Computed values

Crystal	Functional	Remark	Result
aluminum impurity occupying silicon site 2 in plane 2, surrounded by 4 Si, at an amorphous Ti0.33Si0.67 contact on silicon (sample 4)	HSE06 (VASP, unrelaxed, k points: 2)	-	ΔE_seg (bulk reference) -0.6 eV; electron injection barrier shift 0.658 eV
S migration along Si²⁺–O–Si³⁺ at the Si(111)/SiO2 interface (model A, across site 12, Si–O–Si angle 135°)	HSE06 (VASP, on relaxed structures)	-	E_m 0.99 eV
boron impurity occupying silicon site 1 in plane 5, surrounded by 4 Si, at an amorphous Ti0.50Si0.50 contact on silicon (sample 1)	HSE06 + SOC	-	ΔE_seg (bulk reference) -0.81 eV; electron injection barrier shift 0.914 eV
nickel (111) surface with adsorbed O from an O2 exposure of 30 × 10⁻⁶ Torr·s at 250 K	the mean of r2SCAN and BEEF-vdW	a bulk oxide is more stable	differential adsorption energy of atomic oxygen at the coverage reached -1.17 eV; average adsorption energy E_ads per oxygen adatom -2.00 eV
O-covered Ir monolayer on Ir/Rh(111) under a strain of -3%	the mean of r2SCAN and BEEF-vdW	-	adsorption energy E_ads of O at 1/4 monolayer -1.42 eV; ν_⊥(O) at 1/4 ML 529 cm⁻¹; energy change on swapping the surface and subsurface layers under oxygen 0.00 eV/atom
Se substituting for Ge in plane 5 (site 3, 1 Ge and 3 Si neighbors) at the a-Ti0.33(Si,Ge)0.67/Si0.5Ge0.5 interface, sample 4	r2SCAN (our DFT code, on VASP's structure)	-	ΔE_seg (bulk reference) -0.11 eV; electron injection barrier shift -0.373 eV
Ge migration along the O-Si⁴⁺-O path at the Si(110)/SiO2 interface (model D, around site 16, Si-O-Si angles 129° and 152°)	r2SCAN (VASP, relaxed, cutoff ev: 600, force limit: 0.02, mesh: 3, spin orbit: False)	-	defect formation energy E_form, taking the atom in crystalline silicon as the reference 3.56 eV
chemisorbed O on 1 ML Pd/Au(111)	the mean of r2SCAN and BEEF-vdW	-	adsorption energy E_ads of O at 1/4 monolayer -1.31 eV; differential O adsorption energy from 1/4 to 1/2 ML -0.96 eV; energy of adsorption of additional oxygen from 1/2 up to 1 monolayer coverage 0.27 eV; work function change at 1/4 ML 0.52 eV; ν_⊥(O) at 1/4 ML 381 cm⁻¹; energy change on swapping the surface and subsurface layers under oxygen 0.32 eV/atom
Σ13(510) GB in Mo containing an interstitial S impurity in cavity 1	LDA (VASP, on a learned potential's structure)	-	E_seg per defect -2.59 eV
O2 on (0001)-oriented rhenium with an oxygen adlayer of 1/4 monolayer	r2SCAN (VASP, free layers: 3, k points: 12, layers: 6, spin orbit: False)	may be unconverged	work function Φ before O2 reaches the surface 5.11 eV
Ru (10-14) GB with O segregated to interstitial site 1 and N to interstitial site 3	r²SCAN	-	excess volume 0.558 angstrom; area-specific resistance 0.792 fΩ m²
Ru (11-23) GB structure 2 with vacancies V_Ru (loose site) + V_Ru (tight site)	r²SCAN	-	E_seg per defect -1.58 eV; grain boundary excess energy 3.498 J/m²; excess volume 0.681 angstrom; area-specific resistance 0.804 fΩ m²